| Crystal | System | Method | Remark | Result |
|---|---|---|---|---|
| a bilayer of PtSSe (Se-Pt-S from the bottom) on ZrS2 in AbC CbA stacking | sites lettered from the bottom, anions in capitals, strained to a common lattice | rev-vdW-DF2 | not checked against measurements; sensitive to the choice of valence shells | energy referenced to the AbC AcB stacking order 75.53 meV per unit cell; vertical distance between the nearest atomic planes of adjacent layers 3.556 angstrom |
| unmodified AlN (10-10) surface | ordered monolayer of the amine C8H19N (R-NH2 → RNH2*, R = octyl), areal density 2.59 nm⁻², 2-molecule supercell | rev-vdW-DF2 | protons moved, so the layer isn't quite the equation's product | number of gauche torsions along the tails, Ng 0 per cell; number of adsorbate–surface bonds averaged over the molecules 1.5 per molecule; average adsorbate–substrate bond length d(N–Al) 1.99 angstrom |
| Si-Si bond of SiH(OH)-Si on an edge of an H-terminated ten-atom silicon cluster (a (100) surface model), oxidized by peroxyacetic acid in the presence of HF in water | +3 explicit H2O, [preassociated etchant] = 1 M, stepwise oxidation | LC-ωPBE-D3(BJ)/SMD//B3LYP-D4 | this method missed its lab check | Gibbs free energy of the reactant complex relative to the separated reactants at 25 °C 19.9 kJ/mol; first transition-state free energy with respect to infinitely separated reactants (silicon–oxygen bond formation and hydrogen transfer, 25 °C) 70.5 kJ/mol; Gibbs energy of the addition intermediate at 25 °C measured from the isolated reactants 65.3 kJ/mol; Gibbs free energy of TS2 (Si–O bond formation, Si–Si and O–O bond cleavage) relative to the separated reactants at 25 °C 84.7 kJ/mol; G_rel of the product complex (25 °C, reference: infinitely separated reactants) -482.8 kJ/mol |
| reaction Ru(dmbd)* → Ru(CH3C(CH)C(CH2)CH3)* + H* on Ru/Si-terminated CsCl-type RuSi(110) precovered with 14.4 Si per nm² | 0.97 nm² cell, dmbd: 2,3-dimethylbutadiene | rev-vdW-DF2 | this method puts whole depositions too far uphill; the surface itself rearranges; an adsorbed state may be short-lived | ΔrE for separately adsorbed species 0.51 eV |